{"formula": "tetragonal Cu2GaScS4", "sg": "I-42m", "case": "lattice parameters set to Cu2GaAlS4 values", "xc": "HSE06", "calculated E_g [eV]": 2.3}
{"formula": "trigonal Mg2SeCl2", "sg": "P-3m1", "xc": "PET-OMAD-S+D3(BJ) (machine-learned potential)", "Voigt–Reuss–Hill shear modulus [GPa]": 21.91, "E_VRH [GPa]": 54.73, "elastic stiffness c11 [GPa]": 95.70, "elastic stiffness c12 [GPa]": 26.35, "elastic stiffness c13 [GPa]": 15.36, "elastic stiffness c33 [GPa]": 45.85}
{"formula": "SbAsTeSe2", "sg": "Cm", "xc": "LDA", "remark": "doubtful: it includes the strain energy of another functional's geometry", "E_form [eV/atom]": -0.1}
{"formula": "orthorhombic Al6As5Sb", "sg": "C222", "xc": "GFN1-xTB (tight binding)", "Debye characteristic temperature from elastic data [K]": 297.7}
{"formula": "normal spinel zinc orthostannate", "xc": "r2SCAN+rVV10", "calculated E_g [eV]": 1.1}
{"formula": "cubic MgCdGa4O8", "sg": "F-43m", "xc": "PET-MAD-S 1.6 (machine-learned potential)", "lowest ω_opt(Γ) (< 0 if imaginary) [cm-1]": 132.1, "lattice thermal conductivity at 300 K, averaged over x, y and z [W/m-K]": 9.423, "directionally averaged lattice thermal conductivity at 300 K without isotope scattering [W/m-K]": 9.541}
{"formula": "tetragonal B2NP", "sg": "I-42d", "case": "ε_[100] = +1%, uniaxial", "xc": "r²SCAN", "lowest ω_opt(Γ) (< 0 if imaginary) [cm-1]": 409.9, "lattice thermal conductivity at 300 K, averaged over x, y and z [W/m-K]": 174.1, "phonon thermal conductivity perpendicular to the c-axis at 300 K [W/m-K]": 179.0, "c-axis κ_lat at 300 K [W/m-K]": 164.4, "directionally averaged lattice thermal conductivity at 300 K without isotope scattering [W/m-K]": 187.5}
{"formula": "orthorhombic TiNbCN", "sg": "Pmm2", "xc": "r²SCAN", "bulk resistivity at room temperature [uOhm cm]": 78}
{"formula": "tetragonal ZnAu2Al", "sg": "P4/mmm", "case": "lattice parameters set to MgAu2Al values", "xc": "HISS+SOC", "electronic density of states near the Fermi level (within about 0.2 eV) [states/eV per atom]": 0.186, "⟨v_F⟩ [10⁵ m/s]": 13.78}
{"formula": "In4Al2NSb3As2", "sg": "Pm", "xc": "r²SCAN", "average bond length from Sb to its 4 closest atoms [angstrom]": 2.758, "average bond length from As to its 4 closest atoms [angstrom]": 2.566}
{"formula": "rhombohedral InNiF6", "sg": "R-3", "xc": "HSE06", "remark": "doubtful: the run may have ended in a false, metastable or unconverged electronic or spin state", "maximum local spin moment [μB]": 0.911}
{"formula": "rhombohedral SnSiSe3", "sg": "R-3", "xc": "MACE-MPA-0 (machine-learned potential)", "elastic stiffness c44 [GPa]": 18.27, "maximum zone-centre vibrational frequency of the computational cell [cm-1]": 280.8, "Poisson's ratio (Hill)": 0.356, "aggregate compressional wave velocity V_P [km s⁻¹]": 3.800, "isotropic aggregate V_S [km s⁻¹]": 1.796, "Debye characteristic temperature from elastic data [K]": 206.0}
{"formula": "In4S5Te", "sg": "C2/m", "xc": "r2SCAN+rVV10", "remark": "doubtful: so small a gap may close between the k-points", "calculated E_g [eV]": 0.1}
{"formula": "SrYCuSe3", "sg": "Cmcm", "xc": "PET-OMat-S (machine-learned potential)", "E_form [eV/atom]": -1.6}
{"formula": "wurtzite magnesium telluride", "case": "sheared by +4.5% between the [11-20] and [0001] axes", "xc": "PET-OMat-S (machine-learned potential)", "total energy per atom referenced to zero strain [meV/atom]": 2.318, "τ_shear [GPa]": 0.482}
{"formula": "tetragonal NaK2F3", "sg": "I4/mmm", "xc": "SCAN", "remark": "doubtful: it includes the strain energy of another functional's geometry", "E_form [eV/atom]": -2.9}
{"formula": "trigonal BaPbBO3Br", "sg": "P3", "case": "(0001) in-plane biaxial strain of +1.2%", "xc": "HSE06+BSE", "E_b (lowest direct exciton) [eV]": 1.047, "first bright exciton energy E_X [eV]": 4.312, "n at 589 nm including e–h interaction": 1.997}
{"formula": "rhombohedral LuTl2InCl6", "sg": "R3", "case": "lattice parameters set to ScTl2InCl6 values", "xc": "HSE06", "calculated E_g [eV]": 4.2}
{"formula": "orthorhombic NbWRuC3", "sg": "Amm2", "xc": "MS-B86bl", "atomic volume [Å³/atom]": 10}
{"formula": "orthorhombic Al5As2Sb3", "sg": "Imm2", "xc": "PBEsol", "atomic volume [Å³/atom]": 26}
{"formula": "orthorhombic CdHg2ZnTeS3", "sg": "Amm2", "case": "sheared by +4.5% between the [010] and [001] axes", "xc": "r²SCAN", "remark": "without LO-TO splitting", "highest optical phonon frequency at Γ [cm-1]": 288}
{"formula": "ZrHf3C4", "sg": "Pmmm", "case": "on the lattice of ZrNb3C4", "xc": "HSE06", "electronic density of states near the Fermi level (within about 0.2 eV) [states/eV per atom]": 0.085}
{"formula": "hexagonal cadmium telluride", "case": "ε_[0001] = +0.5%, uniaxial", "xc": "bond-order (force field)", "lowest ω_opt(Γ) (< 0 if imaginary) [cm-1]": 46.49}
{"formula": "trigonal SnPtS2Se2", "sg": "P-3m1", "xc": "HISS", "calculated E_g [eV]": 1.0}
{"formula": "rhombohedral VNbC", "sg": "R3m", "xc": "HISS+SOC", "atomic volume [Å³/atom]": 12}
{"formula": "CaGeSeO6", "sg": "P312", "xc": "HSE06", "calculated E_g [eV]": 5.1}
{"formula": "cubic HfIrCu4", "sg": "F-43m", "xc": "PET-OMat-S (machine-learned potential)", "aggregate compressional wave velocity V_P [km s⁻¹]": 4.599, "isotropic aggregate V_S [km s⁻¹]": 2.344, "Debye characteristic temperature from elastic data [K]": 329.4}
{"formula": "monoclinic InSeS", "sg": "P21/c", "xc": "ωB97X", "calculated minimum direct energy gap [eV]": 6.660}
{"formula": "monoclinic InAl2GaP2Sb2", "sg": "Pm", "xc": "PBEsol", "bulk modulus [GPa]": 62}
{"formula": "Zr3TiCo4Si4", "sg": "I4mm", "xc": "SevenNet-0 (machine-learned potential)", "E_form [eV/atom]": -0.8}
{"formula": "tetragonal Fr2K2OBrCl", "sg": "I4mm", "xc": "PBEsol", "effective mass of electrons [mₑ]": 0.32}
{"formula": "RuRh3Au4", "sg": "C222", "xc": "r²SCAN", "atomic volume [Å³/atom]": 15}